DFT results

Compound  Symmetry  System  Method  Remark  Result
Ru(0001), with a quarter layer of O in hcp hollows (2×2)  -  reaction MoF6 → MoF5* + F*, 1.01 nm² cell  RPBE//r2SCAN+rVV10  not checked against measurements; a structure isn't fully relaxed  reaction energy to the adsorbed products relative to the separated reactants (annealed surface) -0.35 eV
a-SiO2 surface at a coverage of 4.1 OH/nm²  -  band of the antisymmetric deformation of CH3 bonded to N (4 modes per cell) at the reacting site after the step O-H* + SiMe3(NMe2) → O-SiMe2(NMe2)* + CH4, 1.5 nm² surface cell  r2SCAN+rVV10  such values missed their lab check in r2SCAN+rVV10; one small patch, and a learned potential made the glass; noisy force constants; the product may have lower forms  harmonic wavenumber of the lowest mode in the band 1473 1/cm; maximum harmonic wavenumber among the band's modes 1511 1/cm; harmonic vibrational frequency for an electric field normal to the surface 1485 1/cm; harmonic wavenumber for an electric field parallel to the surface 1494 1/cm
Mo3Al  Pm-3n, No. 223  freestanding 0.75-nm-thick (111)-oriented thin film, conduction along [10-1] at 300 K, 11 layers of atoms, each face ending in aluminum  PBEsol on rescaled r2SCAN geometries  not checked against measurements  G_ball/W (ΔE_F = -0.2 eV) 2.43 G₀/nm; G_ball/W (ΔE_F = -0.1 eV) 2.07 G₀/nm; G_ball/W (ΔE_F = +0.1 eV) 3.47 G₀/nm; G_ball/W (ΔE_F = +0.2 eV) 2.59 G₀/nm
the W adatom on Si/W-terminated W5Si3-type W5Si3(101)  -  ideal cut  RPBE  not checked against measurements; its lowest form is W on Si's site plus Si adatom; uses lower magnetic states in which it wasn't relaxed; another, rearranged cut of this plane is lower; this ideal face wouldn't be stable in equilibrium  effective formation energy with chemical potentials set by the stoichiometric bulk crystal at 300 °C 0.74 eV